Calculated properties

rock-salt muriate of potash (Fm-3m, No. 225) / RPA on RPBE's orbitals, for r2SCAN's lowest face / surface energy γ (RPA) 0.18 J/m^2
iron monosilicide (Pm-3m, No. 221) / RPA on RPBE's orbitals, for r2SCAN's lowest face / surface energy γ (RPA) 1.77 J/m^2
OsAl (Pm-3m, No. 221) / RPA on RPBE's orbitals, for r2SCAN's lowest face / surface energy γ (RPA) 2.80 J/m^2
ScTaC$_{2}$ (R-3m, No. 166) / RPA on RPBE's orbitals, for r2SCAN+rVV10's lowest face / surface energy γ (RPA) 1.87 J/m^2